Calculated properties

Calculations on the reaction Ni(iPr-amd)2* → Ni(iPr-amd)* + iPr-amd* on Al/Ni-terminated NiAl(110) (iPr-amd: N,N'-diisopropylacetamidinate) with rev-vdW-DF2 (remark: this method puts whole depositions too far uphill) yield a reaction energy with each species adsorbed separately of -1.42 eV.

Calculations on Ru(0001) with one Ru atom 2.1 Å below the surface replaced by As with BEEF-vdW on rescaled rev-vdW-DF2 geometries (remark: the same calculation in rev-vdW-DF2 missed its lab check on pure metals) yield a substitutional incorporation energy (As source: gaseous AsH3 minus 3/2 H2, Ru sink: crystalline Ru) of -0.04 eV and a segregation energy E_seg with respect to the same type of site at a depth of 4.2 Å (negative if this site is favoured) of -0.11 eV.

Calculations on an In atom (neighbours O at 2.02, 2.06, 2.07 and 2.09 Å; nearest metal In at 3.19 Å; 2.45 Å from the defect) at an O vacancy (charge +1; the missing O was bonded to 2 In and 2 Ga; nearest metals Ga at 1.8 Å, Ga at 2.1 Å, In at 2.2 Å, In at 2.5 Å and Zn at 3.3 Å) in amorphous oxide with a metal composition of In:Ga:Zn = 2:3:1 with HSE06 on r²SCAN geometries (remark: a learned potential made the glass; this form is never the stable one in HSE06) yield a s-orbital spin population in the atom's PAW sphere of 0.007 electrons, a p-orbital spin population in the atom's PAW sphere of 0.008 electrons and a d spin density integrated over the atom's PAW sphere of 0.004 electrons.

Calculations on gaseous Si(NCO)4 with PBE0-D3(BJ) yield a d(Si-N), centre to ligand of 1.683 Å, a central Si atomic charge from intrinsic atomic orbitals of 1.68 e and a q_Bader(Si), central atom of 3.26 e.

Calculations on a single Mo adatom on one layer of pseudomorphic Ta on W(110) with RPBE (remark: the same calculation in r2SCAN+rVV10 missed its lab check on metal adatoms; the added element's arrangement is assumed) yield an adsorption energy relative to the free atom (negative = bound) of -4.155 eV.

Calculations on the reaction Hf(NEtMe)4 → Hf(NEtMe)3* + NEtMe* (Hf(NEtMe)4 = tetrakis(ethylmethylamido)hafnium) on non-crystalline Ta2O5 with 4.7 surface OH groups per square nanometer (1.27 nm² cell) with r²SCAN+rVV10 (remark: one patch of a glass that a learned potential made; other bonds change too; the slab has a lower form) yield a net Bader charge of the reacting Ta atom at the TS of 3.02 e, a net Bader charge of the reacting O atom at the TS of -1.29 e, a net Bader charge of the reacting Hf atom at the TS of 2.47 e and a net Bader charge of the reacting N atom at the TS of -1.25 e.

With rev-vdW-DF2 on r²SCAN+rVV10 geometries, we obtain for the reaction Si-N + H2S → Si-SH + H-N of one molecule with one Si-N bond in Si3N4 in non-crystalline form (at one 1.74 Å bond picked as typical, with the attacked Si bonded to 4 N, and the leaving N to 3 Si at angles of 109° and 130° to the bond) (remark: barely checked against measurements; a learned potential made the glass; other bonds change too; probably about 0.2 eV too low, to judge by coupled cluster on molecules; includes the molecule's move from another atom, where it may react more easily; the attacked bond doesn't fully break) an E_act with respect to the molecule's most favorable state next to the bond of 0.87 eV.

Calculations on a Zn atom (bonded to 5 O; to 4 O without the defect; 2.55 Å from the defect) at an O vacancy holding two H (charge +2; as one H on metal and a hydroxyl; the missing O was bonded to 1 In, 1 Ga and 2 Zn; nearest metals In at 2.0 Å, Zn at 2.2 Å, Zn at 2.4 Å, Ga at 2.6 Å and Zn at 3.5 Å) in amorphous In-Ga-Zn oxide (In:Ga:Zn = 1:1:2) with r2SCAN meta-GGA (remark: not checked against measurements; a learned potential made the glass; includes a lasting rearrangement of the glass; without the cell's charged background, about 0.2 eV higher per unit of positive charge; with the core hole its sign may differ) yield an initial-state contribution to the Zn 1s binding energy shift from the average over Zn atoms in the defect-free film of 0.15 eV and an initial-state Zn 1s core-level binding energy shift relative to the same atom in the defect-free structure of 0.25 eV.

With r²SCAN+rVV10, we obtain for the reaction O-H* + HfCp(NMe2)3 → O-Hf(C5H5)(NMe2)2* + HNMe2 (HfCp(NMe2)3 = (cyclopentadienyl)tris(dimethylamido)hafnium) on non-crystalline HfO2 with 6.7 surface OH groups per square nanometer (1.19 nm² cell) (remark: not checked against measurements; one patch of a glass that a learned potential made) a reaction energy from the separated reactants to the adsorbed products of -2.47 eV, a reaction energy between isolated reactants and isolated products of -1.68 eV, a ΔE_r for non-interacting reactants going to non-interacting products, with the surface annealed of -1.89 eV and a gaseous product desorption energy of 0.79 eV.

With PBE0-D3(BJ)//ωB97X-D3(BJ), we obtain for the gas-phase atomization of SO to S + O (remark: not checked against measurements) a bond cleavage energy at 0 K of 5.41 eV.

Calculations on gaseous ZnClBr (name: bromochlorozinc) with ωB97X-D3(BJ) yield a zero-point vibrational energy of 0.059 eV.

With ωB97M-V//PBE0-D3(BJ), we obtain for gaseous ReF4 a ground-state multiplicity of 4.

Calculations on the reaction [Ir(H2O)6]³⁺ + NH2OH ⇌ [Ir(NH2OH)(H2O)5]³⁺ + H2O in aqueous solution (ligand, in any protonation state: hydroxylamine) with r²SCAN-D4/SMD//B3LYP-D4 with no outer waters (remark: the same calculation in ωB97M-V/SMD missed its lab check; the method's mean absolute error on like measurements is 8.8 log units) yield a log K for binding at 25 °C of 13.8.

Calculations on MeOH adsorbed on Ir(111), with a quarter layer of O in fcc hollows (2×2) (coverage 0.98 per nm², intact) with RPBE yield a shortest O-Ir bond length between adsorbate and surface of 2.38 Å.

With r²SCAN-D4//ωB97X-D3(BJ), we obtain for CF3⁻ formation from Ta(CF3)F4 by gas-phase DEA with loss of neutral TaF4 (remark: not checked against measurements) a 0 K thermochemical limit for the reaction of 1.16 eV.

With r²SCAN+rVV10, we obtain for polar o-Hf0.5Zr0.5O2 co-doped on the cation sublattice with Ba (6.25%) and Ta (12.5%) (stress-free, one quasi-random Hf13Zr13Ta4Ba2O64 cell) (remark: not checked against measurements) an a lattice parameter of 5.287 Å, a cell length b of 5.079 Å and a c-axis length of 5.086 Å.